Computed values

| Compound | Symmetry | System | Method | Remark | Result |
|---|---|---|---|---|---|
| ordered Mg3In0.75Ga0.25 | P4/mmm, no. 123 | neutral In on the Mg site (In_Mg) (site 5 of 5), supercell size: 32 atoms | r²SCAN | - | average DOS within approximately ±0.4 eV of the Fermi level 0.374 states/eV per atom |
| D022 tantalum trialuminide | - | Nb substitutional on Al (Nb_Al) (site 1 of 2), sublattice concentration 1/27 | HSE | - | average DOS within approximately ±0.4 eV of the Fermi level 0.179 states/eV per atom |
| Ba2 Sn3 Zn6 | P31m, no. 157 | neutral Zn vacancy (V_Zn) (7-fold site), supercell size: 33 atoms | HSE | doubtful: the average over energy may be far from the value at the Fermi level itself, and can even change the other way | average DOS within approximately ±0.4 eV of the Fermi level 0.256 states/eV per atom |
| 4Hc-tantalum diselenide | P6_3mc, no. 186 | Cd substitutional on Ta (Cd_Ta) (site 1 of 2), sublattice concentration 1/12 | rVV10 | - | average DOS within approximately ±0.4 eV of the Fermi level 0.632 states/eV per atom |
| ordered Sn0.125Si0.875 | P2_1/m, no. 11 | - | HSE | - | average DOS within approximately ±0.4 eV of the Fermi level 0.105 states/eV per atom |
| Bi1 Pd12 Sn3 | P4/mmm, no. 123 | neutral Pd vacancy (V_Pd) (site 1 of 5), supercell size: 32 atoms | GGA-PBEsol | - | average DOS within approximately ±0.4 eV of the Fermi level 0.324 states/eV per atom |
| Nb1 W4 Zr1 | F-43m, no. 216 | neutral W vacancy (V_W), supercell size: 24 atoms | MS-PBEl | - | average DOS within approximately ±0.4 eV of the Fermi level 0.646 states/eV per atom |
| Ir1 Mn2 N1 | P-6m2, no. 187 | Zn substitutional on Mn (Zn_Mn), sublattice concentration 1/18 | r2SCAN+rVV10 | doubtful: the run may have ended in a false, metastable or unconverged electronic or spin state | average DOS within approximately ±0.4 eV of the Fermi level 0.833 states/eV per atom; electron spin polarization in an energy window around E_F 9.95 %; net magnetic moment of the simulation cell (spin only) 48.38 μB; maximum site-projected spin moment 3.440 μB |
| Ag3 Cu1 Pd12 | P4/mmm, no. 123 | neutral Pd vacancy (V_Pd) (site 3 of 5), supercell size: 32 atoms | r²SCAN | - | average DOS within approximately ±0.4 eV of the Fermi level 0.929 states/eV per atom |
| Mg7 Ru1 Y3 | P6_3/mmc, no. 194 | La substitutional on Y (La_Y), sublattice concentration 1/12 | r2SCAN+SOC | - | average DOS within approximately ±0.4 eV of the Fermi level 0.612 states/eV per atom |
| Pt3 Se8 Ta1 | P-3m1, no. 164 | Cl substitutional on Se (Cl_Se) (site 2 of 4), sublattice concentration 1/24 | HSE06+D3(BJ) | - | average DOS within approximately ±0.4 eV of the Fermi level 0.279 states/eV per atom |
| Co3 Fe1 Ni8 | P-31m, no. 162 | Cu substitutional on Ni (Cu_Ni) (next to 3 Fe and 9 Ni), sublattice concentration 1/24 | GGA-PBEsol | - | average DOS within approximately ±0.4 eV of the Fermi level 1.086 states/eV per atom; electron spin polarization in an energy window around E_F -62.51 %; net magnetic moment of the simulation cell (spin only) 37.42 μB; maximum site-projected spin moment 2.739 μB |
| ordered In0.5Al1.5NP | P3m1, no. 156 | - | LAK | - | average DOS within approximately ±0.4 eV of the Fermi level 0.065 states/eV per atom |
| Co2 Si2 Zr1 | I4/mmm, no. 139 | vanadium substitutional on Zr, sublattice concentration 1/5 | r²SCAN | - | average DOS within approximately ±0.4 eV of the Fermi level 0.504 states/eV per atom; electron spin polarization in an energy window around E_F 8.24 %; net magnetic moment of the simulation cell (spin only) 1.946 μB; maximum site-projected spin moment 2.111 μB |
| Co1 Ni5 Pt6 | P4/mmm, no. 123 | neutral Ni vacancy (V_Ni) (site 2 of 3), supercell size: 48 atoms | GGA-PBEsol | - | average DOS within approximately ±0.4 eV of the Fermi level 1.425 states/eV per atom; electron spin polarization in an energy window around E_F -39.08 %; net magnetic moment of the simulation cell (spin only) 29.91 μB; maximum site-projected spin moment 1.987 μB |
| Nb1 S8 V2 W1 | P3m1, no. 156 | Y substitutional on Nb (Y_Nb), sublattice concentration 1/4 | rVV10 | - | average DOS within approximately ±0.4 eV of the Fermi level 0.371 states/eV per atom; electron spin polarization in an energy window around E_F -26.81 %; net magnetic moment of the simulation cell (spin only) 7.068 μB; maximum site-projected spin moment 0.844 μB |
| La2Pd3CuAl4 | P-4m2 | neutral Cu-on-Pd antisite (5-fold site), 30-atom cell | HSE | - | average DOS within approximately ±0.4 eV of the Fermi level 0.582 states/eV per atom |
| Ni7Cu2 | P-62m | neutral Ni-on-Cu antisite, 27-atom cell | SOGGA | - | average DOS within approximately ±0.4 eV of the Fermi level 1.541 states/eV per atom; electron spin polarization in an energy window around E_F -60.02 %; net magnetic moment of the simulation cell (spin only) 12.18 μB; maximum site-projected spin moment 0.671 μB |
| Ir4 Pb3 Sn1 | Imm2, no. 44 | - | BEEF-vdW | - | average DOS within approximately ±0.4 eV of the Fermi level 0.590 states/eV per atom; energy of mixing ΔE_mix (reference states: IrSn and IrPb, both in space group P63/mmc) 2.321 meV per atom |
| Al2 Ru1 Sc3 | P4/mmm, no. 123 | Fe substitutional on Ru (Fe_Ru), sublattice concentration 1/4 | HSE | - | average DOS within approximately ±0.4 eV of the Fermi level 0.275 states/eV per atom |
| Ti2InN | R3m | - | DFT-LDA | - | average DOS within approximately ±0.4 eV of the Fermi level 0.536 states/eV per atom |
| Ti4O5 | I4/m | S substituting for O (5-fold site), 1 in 20 | GGA-PBEsol | - | average DOS within approximately ±0.4 eV of the Fermi level 0.476 states/eV per atom |
| In2 Pt3 | P6_3/mmc, no. 194 | Ca substitutional on Pt (Ca_Pt), sublattice concentration 1/24 | BEEF-vdW | - | average DOS within approximately ±0.4 eV of the Fermi level 0.273 states/eV per atom |
| As1 Ga6 N5 | Cm, no. 8 | neutral N vacancy (V_N) (site 3 of 5), supercell size: 24 atoms | GGA-PBEsol | - | average DOS within approximately ±0.4 eV of the Fermi level 0.149 states/eV per atom |